{"formula": "Tl4AtBr3", "sg": "Cmmm", "xc": "r²SCAN+rVV10", "hole mass (along c) [m_e]": 0.28, "hole mass (along a) [m_e]": 0.34, "hole mass (along b) [m_e]": 0.70}
{"formula": "Na2NiSeS", "sg": "Cmc21", "xc": "r2SCAN", "hole mass (along a) [m_e]": 1.9, "hole mass (along b) [m_e]": 3.6, "hole mass (along c) [m_e]": 4.2}
{"formula": "SrLa2S2F4", "sg": "I4/mmm, #139", "xc": "r2SCAN", "hole mass (in the ab plane) [m_e]": 0.53}
{"formula": "CaV3O(PO4)3", "sg": "P2_1, #4", "xc": "r²SCAN+U", "hole mass (along b) [m_e]": 2.1}
{"formula": "KCdZnCl5", "sg": "C2/c, #15", "xc": "r²SCAN+rVV10", "hole mass (at 3° from c) [m_e]": 1.5, "hole mass (along b) [m_e]": 19, "hole mass (at 3° from the normal to the bc plane) [m_e]": 21}
{"formula": "AgNpH2Cl8", "sg": "P-1, #2", "xc": "r²SCAN+rVV10", "hole mass (along c) [m_e]": 0.43}
{"formula": "Cs2BaPbSb2", "sg": "Pmc2_1, #26", "xc": "r²SCAN+rVV10", "hole mass (along a) [m_e]": 0.47, "hole mass (along b) [m_e]": 0.61, "hole mass (along c) [m_e]": 0.72}
{"formula": "CuCrF5", "sg": "C2/c", "xc": "r²SCAN+U", "hole mass (along c) [m_e]": 2.8, "hole mass (along b) [m_e]": 3.2}